First-principles data

formula  case  method  remark  isotropic ¹¹⁵In hyperfine coupling [MHz]  principal ¹¹⁵In hyperfine value (smallest in size) [MHz]  principal ¹¹⁵In hyperfine value (middle in size) [MHz]  principal ¹¹⁵In hyperfine value (largest in size) [MHz]
amorphous InGaZnO4 (cooled at 270 K/ps)  In atom (neighbours O at 2.09, 2.12, 2.21, 2.26 and 2.27 Å; nearest metal Ga at 2.93 Å; 2.42 Å from the defect) at an O vacancy holding one H (charge 0; as H on metal; the missing O was bonded to 1 In, 1 Ga and 2 Zn; nearest metals Ga at 1.8 Å, Zn at 2.1 Å, In at 2.4 Å, Zn at 2.6 Å and Ga at 2.6 Å)  r²SCAN  not checked against measurements; a learned potential made the glass; this method's Ga and In couplings were 30 to 70% too small in two measured radicals; the isotropic part lacks core polarization; this form is never the stable one in HSE06  1579  1502  1507  1728